Relaxed structures from a DFT study of a free-standing 0.44 nm diameter [10-10] nanowire of Ta2N (P-3m1); 6 atoms per repeat

They can include metastable forms, forms that only their symmetry keeps from distorting, and reference structures, such as a clean host or a free molecule. Many lattices were held, and may come from another functional.

A wire (2 N and 4 Ta atoms), relaxed in PBEsol:
6
Lattice="5.3267 0 0 0 14 0 0 -7 12.1244" pbc="T F F"
Ta 1.715 2.844 5.074
Ta 4.378 4.156 5.074
N 0 2.485 6.062
N 2.663 4.514 6.062
Ta 3.612 2.844 7.05
Ta 0.949 4.156 7.05

A wire (2 N and 4 Ta atoms), relaxed in r2SCAN:
6
Lattice="5.3267 0 0 0 14 0 0 -7 12.1244" pbc="T F F"
Ta 1.702 2.839 5.081
Ta 4.365 4.161 5.081
N 0 2.465 6.062
N 2.663 4.535 6.062
Ta 3.625 2.839 7.044
Ta 0.961 4.161 7.044

A wire (2 N and 4 Ta atoms, net moment 2 μB), relaxed in r2SCAN:
6
Lattice="5.3267 0 0 0 14 0 0 -7 12.1244" pbc="T F F"
Ta 1.698 2.858 5.108
Ta 4.361 4.143 5.108
N 0 2.365 6.062
N 2.663 4.635 6.062
Ta 3.629 2.857 7.016
Ta 0.965 4.142 7.016
